Task: estimate the B3LYP-D4/C-PCM result for the second transition state in the aqueous cleavage of the Si-H bond of Si(GeH3)(OH)2-H (a cluster model of SiGe) by HF2⁻ (3 further explicit waters, etchant at 1 mol/L, associative path; at this point: Si-H breaks and H transfer).
Answer: Si-H bond distance (bond to the leaving group) 1.845 Å and magnitude of the imaginary vibrational frequency 340 cm⁻¹

Task: estimate the B3LYP-D4/C-PCM result for the first transition state in the aqueous cleavage of the Si-H bond of SiH(SiH3)2-H (a cluster model of silicon) by OH⁻ (no further explicit waters, etchant at 1 mol/L, associative path; at this point: Si-O forms).
Answer: Si-H bond distance (bond to the leaving group) 1.487 Å, magnitude of the imaginary vibrational frequency 78 cm⁻¹, d(Si–O) of the forming bond 3.187 Å and bond angle between the attacking and departing groups 73 degrees

Q: What does B3LYP-D4/C-PCM give for the first transition state in the aqueous cleavage of the Si-H bond of SiH3-H by HF2⁻ (3 further explicit waters, etchant at 1 mol/L, associative path; at this point: Si-F forms and 2 H transfers)?
A: The Si-H bond distance (bond to the leaving group) is 1.484 Å, the magnitude of the imaginary vibrational frequency is 101 cm⁻¹, the d(Si–F) of the forming bond is 2.299 Å and the bond angle between the attacking and departing groups is 79 degrees.

Q: What does B3LYP-D4/C-PCM give for the third transition state in the aqueous cleavage of the Si-H bond of SiF3-H by water (3 further explicit waters, in pure water, associative path; at this point: Si-H breaks and 2 H transfers)?
A: The Si-H bond distance (bond to the leaving group) is 1.714 Å and the magnitude of the imaginary vibrational frequency is 659 cm⁻¹.

Q: What does ωB97X-D3(BJ) give for the transition state of the gas-phase reaction MoOF4 + SiH(NH2)3 → MoH(OSi(NH2)3)F4 (singlet path; second reactant: a molecular model of a hydride on nitride; surface modeled: silicon nitride) (remark: another of the model's groups binds in the highest saddle, which may lie too low)?
A: The Si···H separation in the bond undergoing cleavage is 1.62 Å, the order of the breaking silicon-hydrogen bond from Mayer analysis is 0.50, the bond-forming Mo···H distance is 1.86 Å, the Mayer bond index for the forming Mo-H bond is 0.46, the bond-forming Si···O distance is 2.00 Å and the Mayer bond index for the forming Si-O bond is 0.53.

Q: What does B3LYP-D4/C-PCM give for the first transition state in the aqueous cleavage of the Si-H bond of SiH2(SiH3)-H (a cluster model of silicon) by HF2⁻ (3 further explicit waters, etchant at 1 mol/L, associative path; at this point: Si-F forms and 2 H transfers)?
A: The Si-H bond distance (bond to the leaving group) is 1.484 Å, the magnitude of the imaginary vibrational frequency is 140 cm⁻¹, the d(Si–F) of the forming bond is 2.128 Å and the bond angle between the attacking and departing groups is 82 degrees.

Task: estimate the B3LYP-D4/C-PCM result for the intermediate in the aqueous cleavage of the Si-H bond of Si(SiH3)(PH2)(OH)-H (a cluster model of silicon with phosphorus) by HF2⁻ (3 further explicit waters, etchant at 1 mol/L, associative path; at this point: adduct).
Answer: Si-H bond distance (bond to the leaving group) 1.485 Å, Si-F bond length (entering group) 1.842 Å and ∠(new ligand–central atom–leaving group) 87 degrees

Task: estimate the ωB97X-D3(BJ) result for the reactant complex of the gas-phase oxidative addition Rh(acac)(CO) + SiH2Cl2 → RhH(SiHCl2)(acac)(CO) (singlet; acac: acetylacetonate).
Answer: Si-H internuclear distance for the bond broken in going from reactants to products 1.47 Å, Mayer bond order (MBO) of the Si–H bond cleaved during the reaction 0.95, d(Rh–Si) for the bond formed by the reaction 3.37 Å, Rh-Si Mayer bond order (bond formed by the reaction) 0.00, d(Rh–H) for the bond formed by the reaction 3.83 Å and Rh-H Mayer bond order (bond formed by the reaction) 0.00

Q: What does B3LYP-D4/C-PCM give for the second transition state in the aqueous oxidation of the Si-H bond of SiH(GeH3)2-H (a cluster model of SiGe) by HO2⁻ (3 further explicit waters, etchant at 1 mol/L, multistep oxidation; at this point: H-O forms, Si-H breaks, O-O breaks and H transfer)?
A: The Si-H bond distance (bond to the leaving group) is 1.611 Å and the magnitude of the imaginary vibrational frequency is 638 cm⁻¹.

Q: What does B3LYP-D4/C-PCM give for the first transition state in the aqueous cleavage of the Si-H bond of SiH(SiH3)2-H (a cluster model of silicon) by F⁻ (2 further explicit waters, etchant at 1 mol/L, associative path; at this point: Si-F forms)?
A: The Si-H bond distance (bond to the leaving group) is 1.486 Å, the magnitude of the imaginary vibrational frequency is 93 cm⁻¹, the d(Si–F) of the forming bond is 2.150 Å and the bond angle between the attacking and departing groups is 82 degrees.

Q: What does B3LYP-D4/C-PCM give for the first transition state in the aqueous oxidation of the Si-H bond of Si(SiH3)(SnH3)(OH)-H (a cluster model of SiGeSn) by HO2⁻ (3 further explicit waters, etchant at 1 mol/L, multistep oxidation; at this point: Si-O forms)?
A: The Si-H bond distance (bond to the leaving group) is 1.510 Å, the magnitude of the imaginary vibrational frequency is 103 cm⁻¹, the d(Si–O) of the forming bond is 2.411 Å and the bond angle between the attacking and departing groups is 175 degrees.

Task: estimate the B3LYP-D4/C-PCM result for the fourth transition state in the aqueous cleavage of the Si-H bond of Si(SiH3)(NH2)(OH)-H (a cluster model of silicon with nitrogen) by F⁻ (3 further explicit waters, etchant at 1 mol/L, associative path; at this point: Si-H breaks).
Answer: Si-H bond distance (bond to the leaving group) 2.239 Å and magnitude of the imaginary vibrational frequency 345 cm⁻¹

Task: estimate the ωB97X-D3(BJ) result for the transition state for gas-phase ligand exchange between SiHCl3 and AlI3 to give SiCl3I and AlHI2 (on the singlet potential energy surface).
Answer: Si···H separation in the bond undergoing cleavage 1.58 Å, order of the breaking silicon-hydrogen bond from Mayer analysis 0.56, Al···I separation in the bond undergoing cleavage 2.52 Å, order of the breaking aluminum-iodine bond from Mayer analysis 0.86, bond-forming Si···I distance 2.78 Å and Mayer bond index for the forming Si-I bond 0.60

Task: estimate the ωB97X-D3(BJ) result for the oxidative addition IrH(CO)3(g) + SiH4(g) → IrH2(SiH3)(CO)3(g).
Answer: Si···H separation in the product after cleavage of this bond 2.61 Å, Si–H Mayer bond order in the product (broken bond) 0.11, product Ir-Si bond length (bond formed by the reaction) 2.41 Å, Mayer bond order between the newly bonded Ir and Si atoms in the product 0.73, product Ir-H bond length (bond formed by the reaction) 1.62 Å and Mayer bond order between the newly bonded Ir and H atoms in the product 0.75

Task: estimate the B3LYP-D4/C-PCM result for the first transition state in the aqueous cleavage of the Si-H bond of Si(SiH3)3-H (a cluster model of silicon) by F⁻ with NH4⁺ (3 further explicit waters, etchant at 1 mol/L, its parts already together, associative path; at this point: Si-F forms).
Answer: Si-H bond distance (bond to the leaving group) 1.485 Å, magnitude of the imaginary vibrational frequency 105 cm⁻¹, d(Si–F) of the forming bond 2.233 Å and bond angle between the attacking and departing groups 80 degrees

Task: estimate the ωB97X-D3(BJ) result for the reactant complex of the gas-phase insertion SiH2Cl2 + SiH2 → SiH3SiHCl2 (singlet).
Answer: Si-H internuclear distance for the bond broken in going from reactants to products 1.47 Å, Mayer bond order (MBO) of the Si–H bond cleaved during the reaction 0.95, internuclear distance R(Si–Si) of the bond created by the reaction 3.29 Å, MBO(Si–Si) for the bond made in the reaction 0.09, d(Si–H) for the bond formed by the reaction 3.34 Å and Si-H Mayer bond order (bond formed by the reaction) 0.00

Q: What does B3LYP-D4/C-PCM give for the third transition state in the aqueous oxidation of the Si-H bond of Si(GeH3)(SiH3)(OH)-H (a cluster model of SiGe) by peracetic acid (3 further explicit waters, etchant at 1 mol/L, multistep oxidation; at this point: H-O forms, Si-H breaks, O-O breaks and 3 H transfers)?
A: The Si-H bond distance (bond to the leaving group) is 1.588 Å and the magnitude of the imaginary vibrational frequency is 578 cm⁻¹.

Q: What does B3LYP-D4/C-PCM give for the intermediate in the aqueous oxidation of the Si-H bond of Si(OSiH3)(SiH3)(OH)-H (a cluster model of silicon with oxygen) by peracetic acid (3 further explicit waters, etchant at 1 mol/L, multistep oxidation; at this point: adduct)?
A: The Si-H bond distance (bond to the leaving group) is 1.489 Å.

Task: estimate the B3LYP-D4/C-PCM result for the first intermediate in the aqueous cleavage of the Si-H bond of SiHF2-H by OH⁻ (3 further explicit waters, etchant at 1 mol/L, associative path; at this point: adduct).
Answer: Si-H bond distance (bond to the leaving group) 1.485 Å, Si-O bond length (entering group) 1.696 Å and ∠(new ligand–central atom–leaving group) 119 degrees

Task: estimate the ωB97X-D3(BJ) result for gaseous SiH3SiH⁺ (doublet, cation of: silylsilylene).
Answer: r(Si-H) (center to ligand) 1.490 Å, separation between the silicon atoms 2.390 Å and H-Si-Si angle (at the central atom) 120 degrees

Q: What does B3LYP-D4/C-PCM give for aqueous Si(OSiH3)2(SiH3)-H (before any attack on the bond shown by the dash)?
A: The Si-H bond distance (bond to the leaving group) is 1.479 Å.

Task: estimate the B3LYP-D4/C-PCM result for the first transition state in the aqueous oxidation of the Si-H bond of Si(AsH2)(SiH3)(OH)-H (a cluster model of silicon with arsenic) by HO2⁻ (3 further explicit waters, etchant at 1 mol/L, multistep oxidation; at this point: Si-O forms).
Answer: Si-H bond distance (bond to the leaving group) 1.511 Å, magnitude of the imaginary vibrational frequency 79 cm⁻¹, d(Si–O) of the forming bond 2.319 Å and bond angle between the attacking and departing groups 176 degrees

Q: What does B3LYP-D4/C-PCM give for the first transition state in the aqueous cleavage of the Si-H bond of Si(SiH3)(NH2)(OH)-H (a cluster model of silicon with nitrogen) by HF2⁻ (3 further explicit waters, etchant at 1 mol/L, associative path; at this point: Si-F forms)?
A: The Si-H bond distance (bond to the leaving group) is 1.486 Å, the magnitude of the imaginary vibrational frequency is 74 cm⁻¹, the d(Si–F) of the forming bond is 2.452 Å and the bond angle between the attacking and departing groups is 173 degrees.

Task: estimate the B3LYP-D4/C-PCM result for the first intermediate in the aqueous cleavage of the Si-H bond of SiF3-H by water (3 further explicit waters, in pure water, associative path; at this point: adduct).
Answer: Si-H bond distance (bond to the leaving group) 1.472 Å, Si-O bond length (entering group) 1.727 Å and ∠(new ligand–central atom–leaving group) 124 degrees